Computed values

Calculations on Sc2Cu2In (space group P4/mbm) with SCAN+rVV10 (remark: doubtful: it includes the strain energy of another functional's geometry) yield an energy of formation of -0.50 eV per atom. Calculations on LaRu₂Si₂Y (space group P4mm, No. 99) with r2SCAN meta-GGA yield an energy of formation of -0.86 eV per atom. With r2SCAN meta-GGA, we obtain for RuSn₄ (space group Ccce, No. 68) (remark: doubtful: this method may have relaxed the cell to another structure than the given one) an energy of formation of -0.03 eV per atom. Calculations on Co₄Hf₃Sc₄Zr₃ (space group P1̄, No. 2) with HSE06 hybrid DFT (remark: doubtful: it includes the strain energy of another functional's geometry) yield an energy of formation of -0.05 eV per atom. Calculations on InRh₃ (space group I4/mmm, No. 139) with HSE06 hybrid DFT (remark: doubtful: it includes the strain energy of another functional's geometry) yield an energy of formation of -0.31 eV per atom. With revTPSS, we obtain for Cd₄S₂SeTe (space group I4̄, No. 82) (remark: doubtful: it includes the strain energy of another functional's geometry) an energy of formation of -0.50 eV per atom. With r2SCAN meta-GGA, we obtain for TaNb3Pd8 (space group Immm) an energy of formation of -0.41 eV per atom. With HSE06 hybrid DFT, we obtain for BaLi₂Mg₂Si₂ (space group R3̄m, No. 166) (remark: doubtful: it includes the strain energy of another functional's geometry) an energy of formation of -0.36 eV per atom. With r2SCAN meta-GGA, we obtain for BaCa3Pd (space group P63/mmc) an energy of formation of -0.29 eV per atom. Calculations on Ta2Mo2S3Se5 (space group Cm) with r2SCAN+D3(BJ) yield an energy of formation of -0.95 eV per atom. With MS-B86bl, we obtain for MgSr₄Zn₃ (space group I4/mmm, No. 139) (remark: doubtful: it includes the strain energy of another functional's geometry) an energy of formation of -0.07 eV per atom. Calculations on Y2RhNiAl (space group Imm2) with GGA-PBEsol yield an energy of formation of -0.71 eV per atom. Calculations on In₃MnZr (space group P2/m, No. 10) with r2SCAN meta-GGA (remark: not the ground state) yield an energy of formation of -0.20 eV per atom. With r2SCAN meta-GGA, we obtain for GeNi₃Pd₂RuSi₂ (space group Amm2, No. 38) an energy of formation of -0.46 eV per atom. Calculations on As₄B₂In₃P (space group Imm2, No. 44) with GGA-PBEsol yield an energy of formation of 0.15 eV per atom. With GGA-PBEsol, we obtain for Ni₃Sb (space group I4/mmm, No. 139) an energy of formation of -0.19 eV per atom. As measured, Ni3Sb (δ, Pmmn) has a formation enthalpy of -75.3 kJ/mol, or -0.195 eV/atom. With HSE06 hybrid DFT, we obtain for Ag₂F₇K₃ (space group Ccce, No. 68) (remark: doubtful: it includes the strain energy of another functional's geometry) an energy of formation of -1.95 eV per atom. Calculations on AlGe₂InO₇ (space group Imma, No. 74) with TPSS (remark: doubtful: it includes the strain energy of another functional's geometry) yield an energy of formation of -1.83 eV per atom. Calculations on Y3Si2 (space group P4/mbm) with HSE06 hybrid DFT yield an energy of formation of -0.81 eV per atom. With GGA-PBEsol, we obtain for Cs2TcBr6 (space group Fm-3m) an energy of formation of -1.17 eV per atom. With SevenNet-0 (machine-learned potential), we obtain for InN₄Sc₂Y (space group C2/m, No. 12) an energy of formation of -1.35 eV per atom. Calculations on LaSi₂SrZn₂ (space group P3̄m1, No. 164) with PET-OMat-S (machine-learned potential) yield an energy of formation of -0.55 eV per atom. Calculations on BeHg2Te3 (space group P3m1) with HSE06 hybrid DFT yield an energy of formation of -0.26 eV per atom. With DFT-LDA, we obtain for Br₄Cs₃F₄Rb (space group Amm2, No. 38) (remark: doubtful: it includes the strain energy of another functional's geometry) an energy of formation of -2.05 eV per atom. With r2SCAN+SOC, we obtain for Hf₂N₃Sc₂ (space group C2/m, No. 12) (remark: doubtful: it includes the strain energy of another functional's geometry) an energy of formation of -1.80 eV per atom. With SG4, we obtain for CuSi₄Ti₄ (space group C2/m, No. 12) (remark: doubtful: it includes the strain energy of another functional's geometry) an energy of formation of -0.81 eV per atom. With r2SCAN meta-GGA, we obtain for BrCl₃CsH₂Rb (space group C2, No. 5) an energy of formation of -1.40 eV per atom. With vdW-DF-cx, we obtain for AlIn₆N₇ (space group R3m, No. 160) (remark: doubtful: it includes the strain energy of another functional's geometry) an energy of formation of -0.32 eV per atom. With PET-OMat-S (machine-learned potential), we obtain for CCr₂LaLuSi₂ (space group Cmcm, No. 63) an energy of formation of -0.48 eV per atom. Calculations on CuAgGeS3 (space group P1) with BEEF-vdW (remark: doubtful: it includes the strain energy of another functional's geometry) yield an energy of formation of -0.30 eV per atom. With r2SCAN+rVV10, we obtain for Ni₂S₄Sn (space group Fd3̄m, No. 227) an energy of formation of -0.42 eV per atom. Calculations on Ir₃Pt (space group I4/mmm, No. 139) with HSE06 hybrid DFT (remark: doubtful: it includes the strain energy of another functional's geometry) yield an energy of formation of 0.08 eV per atom.